Computed values

Compound & Space group & Case & Theory & Remark & Result \\
\hline
WMo2VS8 & Pmm2 & As_{S} (next to 1 Mo and 2 W), 12.5% As & r2SCAN+D3(BJ) & doubtful & D(E) averaged from about 0.4 eV below to about 0.4 eV above EF 0.459 states/eV per atom \\
TaCoMo & P3m1 & - & DFT-PBEsol & - & D(E) averaged from about 0.4 eV below to about 0.4 eV above EF 1.080 states/eV per atom; DOS spin polarization near EF -6.84 %; maximum site-projected spin moment 1.674 μ_B \\
NbWSSe3 & P3m1 & - & TPSS & - & D(E) averaged from about 0.4 eV below to about 0.4 eV above EF 0.388 states/eV per atom \\
Hf3AlN & Cmcm & O_{N}, 1 in 6 & rSCAN & - & D(E) averaged from about 0.4 eV below to about 0.4 eV above EF 0.438 states/eV per atom \\